{"formula": "tetragonal CsAgCl2", "xc": "LDA", "formation energy per atom [eV per atom]": -1.38}
{"formula": "Ni3InSn2", "sg": "P6/mmm, #191", "xc": "N12", "formation energy per atom [eV per atom]": -0.37}
{"formula": "Zr2TiC", "sg": "P-6m2, #187", "xc": "PBEsol", "formation energy per atom [eV per atom]": -0.46}
{"formula": "strontium carbonate", "sg": "R3m, #160", "xc": "PBEsol", "formation energy per atom [eV per atom]": -2.34, "measured": "SrCO3 (Pnma): formation enthalpy = -1218.4 kJ/mol (298 K)"}
{"formula": "CaAl2P2", "sg": "R-3m, #166", "xc": "LDA", "formation energy per atom [eV per atom]": -0.79}
{"formula": "Ta2Ru", "sg": "P4/mmm", "xc": "optB86b-vdW", "formation energy per atom [eV per atom]": -0.26}
{"formula": "Pt2PdGa", "sg": "Fmmm, #69", "xc": "r2SCAN", "formation energy per atom [eV per atom]": -0.49}
{"formula": "Al2HfZn3", "sg": "P4/mmm, #123", "xc": "MS1", "formation energy per atom [eV per atom]": -0.10}
{"formula": "SrHg2In2", "sg": "I4/mmm, #139", "xc": "MS-PBEl", "formation energy per atom [eV per atom]": -0.46}
{"formula": "MgYNO", "sg": "P4/mmm, #123", "xc": "LDA", "formation energy per atom [eV per atom]": -2.41}
{"formula": "MgPb2Ge2S5", "sg": "R3m", "xc": "HSE06", "formation energy per atom [eV per atom]": -0.55}
{"formula": "BaAgZn2", "sg": "Fm-3m, #225", "xc": "MACE-MPA-0 (machine-learned potential)", "formation energy per atom [eV per atom]": -0.03}